First-principles data

1. CoF2 on Co(0001): r2SCAN+rVV10//rev-vdW-DF2 (remark: the same calculation in rev-vdW-DF2 missed its lab check on binding energies) G_ads (harmonic), 10 Pa, 200 °C -1.40 eV, G_ads (harmonic), 10 Pa, 300 °C -1.14 eV, G_ads (harmonic), 10 Pa, 400 °C -0.89 eV
2. Al(CH3)ClI adsorbed on Al-terminated Al3Ti(110): RPBE//rev-vdW-DF2 (remark: the same calculation in rev-vdW-DF2 missed its lab check on binding energies; some starts fell apart, so it may be short-lived) G_ads (harmonic), 10 Pa, 200 °C 0.36 eV, G_ads (harmonic), 10 Pa, 300 °C 0.63 eV, G_ads (harmonic), 10 Pa, 400 °C 0.90 eV
3. CH3Cl adsorbed on Si-terminated tetragonal WSi2(112): optB88-vdW//rev-vdW-DF2 (remark: the same calculation in rev-vdW-DF2 missed its lab check on binding energies) G_ads (harmonic), 10 Pa, 200 °C 0.62 eV, G_ads (harmonic), 10 Pa, 300 °C 0.82 eV, G_ads (harmonic), 10 Pa, 400 °C 1.02 eV
4. O2 adsorbed on Si-terminated Mo3Si(110): r2SCAN+rVV10//rev-vdW-DF2 (remark: the same calculation in rev-vdW-DF2 missed its lab check on binding energies) G_ads (harmonic), 10 Pa, 200 °C -1.14 eV, G_ads (harmonic), 10 Pa, 300 °C -0.90 eV, G_ads (harmonic), 10 Pa, 400 °C -0.66 eV
5. SiHBr3 on W(110): rev-vdW-DF2 (remark: this method missed its lab check on binding energies; some starts fell apart, so it may be short-lived) G_ads (harmonic), 10 Pa, 200 °C 0.34 eV, G_ads (harmonic), 10 Pa, 300 °C 0.59 eV, G_ads (harmonic), 10 Pa, 400 °C 0.84 eV
6. BH2OC(CH3)(CHC(CH3)(O))* on Mo(110): r2SCAN+rVV10//rev-vdW-DF2 (remark: the same calculation in rev-vdW-DF2 missed its lab check on binding energies) G_ads (harmonic), 10 Pa, 200 °C -2.43 eV, G_ads (harmonic), 10 Pa, 300 °C -2.10 eV, G_ads (harmonic), 10 Pa, 400 °C -1.78 eV
7. atomic Br adsorbed on Si-terminated C49-TiSi2(021) (axes a < c < b): optB88-vdW//rev-vdW-DF2 (remark: the same calculation in rev-vdW-DF2 missed its lab check on binding energies) G_ads (harmonic), 10 Pa, 200 °C -2.24 eV, G_ads (harmonic), 10 Pa, 300 °C -2.03 eV, G_ads (harmonic), 10 Pa, 400 °C -1.83 eV
8. Al(CH3CH(CH2)CH3)2Cp adsorbed on Al/Co-terminated CoAl(110): rev-vdW-DF2 (remark: this method missed its lab check on binding energies) G_ads (harmonic), 10 Pa, 200 °C -1.43 eV, G_ads (harmonic), 10 Pa, 300 °C -1.09 eV, G_ads (harmonic), 10 Pa, 400 °C -0.74 eV
9. BH2OC(CH3)(CHC(CH3)(O))* on Rh(211): optB88-vdW//rev-vdW-DF2 (remark: the same calculation in rev-vdW-DF2 missed its lab check on binding energies; some starts fell apart, so it may be short-lived) G_ads (harmonic), 10 Pa, 200 °C -1.14 eV, G_ads (harmonic), 10 Pa, 300 °C -0.83 eV, G_ads (harmonic), 10 Pa, 400 °C -0.54 eV
10. cyclo-CH2CH2CH2CH2CHCH adsorption structure on Ir(211): RPBE//rev-vdW-DF2 (remark: the same calculation in rev-vdW-DF2 missed its lab check on binding energies) G_ads (harmonic), 10 Pa, 200 °C 0.43 eV, G_ads (harmonic), 10 Pa, 300 °C 0.69 eV, G_ads (harmonic), 10 Pa, 400 °C 0.96 eV
11. Al(CH2CHCH2)(CH3)2 on Al/Ir-terminated IrAl(110): RPBE//rev-vdW-DF2 (remark: the same calculation in rev-vdW-DF2 missed its lab check on binding energies; some starts fell apart, so it may be short-lived) G_ads (harmonic), 10 Pa, 200 °C 0.26 eV, G_ads (harmonic), 10 Pa, 300 °C 0.58 eV, G_ads (harmonic), 10 Pa, 400 °C 0.90 eV
12. cyclo-CH2CH2CH2CH2CH2CH2CH2CH2 adsorption structure on Cu(111): optB88-vdW//rev-vdW-DF2 (remark: the same calculation in rev-vdW-DF2 missed its lab check on binding energies) G_ads (harmonic), 10 Pa, 200 °C 0.41 eV, G_ads (harmonic), 10 Pa, 300 °C 0.66 eV, G_ads (harmonic), 10 Pa, 400 °C 0.90 eV
13. CH3NH2 adsorption on Ru/Si-terminated CsCl-type RuSi(110): optB88-vdW//rev-vdW-DF2 (remark: the same calculation in rev-vdW-DF2 missed its lab check on binding energies) G_ads (harmonic), 10 Pa, 200 °C 0.12 eV, G_ads (harmonic), 10 Pa, 300 °C 0.37 eV, G_ads (harmonic), 10 Pa, 400 °C 0.61 eV
14. Al(CH3CH(CH2)CH3)2(EtCp) adsorbed on Al/Ni-terminated NiAl(110): r2SCAN+rVV10//rev-vdW-DF2 (remark: the same calculation in rev-vdW-DF2 missed its lab check on binding energies; some starts fell apart, so it may be short-lived) G_ads (harmonic), 10 Pa, 200 °C 0.17 eV, G_ads (harmonic), 10 Pa, 300 °C 0.48 eV, G_ads (harmonic), 10 Pa, 400 °C 0.79 eV
15. C2H2 adsorbed on Co/Si-terminated CoSi(100): optB88-vdW//rev-vdW-DF2 (remark: the same calculation in rev-vdW-DF2 missed its lab check on binding energies) G_ads (harmonic), 10 Pa, 200 °C -0.64 eV, G_ads (harmonic), 10 Pa, 300 °C -0.38 eV, G_ads (harmonic), 10 Pa, 400 °C -0.12 eV
16. MoO2I2(ads) on Si-terminated MoSi2(112), tetragonal phase: optB88-vdW//rev-vdW-DF2 (remark: the same calculation in rev-vdW-DF2 missed its lab check on binding energies; the surface itself rearranges; some starts fell apart, so it may be short-lived) G_ads (harmonic), 10 Pa, 200 °C -1.81 eV, G_ads (harmonic), 10 Pa, 300 °C -1.51 eV, G_ads (harmonic), 10 Pa, 400 °C -1.22 eV